Simulation summary

Q: What does r2SCAN+rVV10 give for a fluorite CaF₂(110)/cubic AgCl(100) stack, coincidence cell 4?
A: The separation work is 0.432 J m-2, the closest atomic contact across the interface is 2.59 angstrom and the interfacial dipole is -0.758 eV.

Q: What does r2SCAN+rVV10 give for F-43m ZnSe(110) on P42/mnm CoF2(100)?
A: The separation work is 0.554 J m-2, the closest atomic contact across the interface is 1.96 angstrom and the interfacial dipole is -0.259 eV.

Task: estimate the r2SCAN+rVV10 result for a hexagonal C(0001)/tetragonal PbF₄(001) stack (remark: this method failed a lab check: work of separation).
Answer: separation work 0.436 J m-2

Q: What does r2SCAN+rVV10 give for P63/mmc Ru(0001) on P42/mnm ZnF2(101) (remark: this method failed a lab check: work of separation)?
A: The separation work is 1.19 J m-2.

Task: estimate the r2SCAN+rVV10 result for a fluorite CaF₂(111)/scheelite CaWO₄(112) stack.
Answer: separation work 0.840 J m-2, closest atomic contact across the interface 2.19 angstrom and interfacial dipole 0.170 eV

Q: What does r2SCAN+rVV10 give for a fcc Pt(100)/monoclinic HfO₂(101̄) stack (remark: this method failed a lab check: work of separation)?
A: The separation work is 1.62 J m-2.

Task: estimate the r2SCAN+rVV10 result for a TiN(001)/Sc₂Si₂O₇(111) (thortveitite type) stack (remark: this method failed a lab check: a work of adhesion's change between two substrates).
Answer: ideal work of separation (W_sep) 1.01 J m-2, work of adhesion (capped at twice the metal surface energy) 1.01 J m-2 and Young contact angle θY 116 °

Task: estimate the r2SCAN+rVV10 result for a rock-salt MgO(100)/cubic AlAs(110) stack.
Answer: separation work 0.527 J m-2, closest atomic contact across the interface 1.88 angstrom and interfacial dipole -2.23 eV

Q: What does r2SCAN+rVV10 give for a fcc Pt(100)/orthorhombic BaCeO₃(010) stack (remark: this method failed a lab check: work of separation)?
A: The separation work is 1.65 J m-2.

Q: What does r2SCAN+rVV10 give for I41/amd ZrSiO4(100) on I41/amd HfSiO4(100)?
A: The separation work is 2.65 J m-2, the closest atomic contact across the interface is 2.11 angstrom and the interfacial dipole is -0.235 eV.

Q: What does r2SCAN+rVV10 give for a cubic Rb₂PtCl₆(110)/cubic SiGe(110) stack?
A: The separation work is 0.674 J m-2, the closest atomic contact across the interface is 2.12 angstrom and the interfacial dipole is 1.02 eV.

Q: What does r2SCAN+rVV10 give for P-3m1 MgO2H2(0001) on P-3m1 SrMg2Bi2(0001), fit 2?
A: The separation work is 0.503 J m-2, the closest atomic contact across the interface is 2.07 angstrom and the interfacial dipole is -2.56 eV.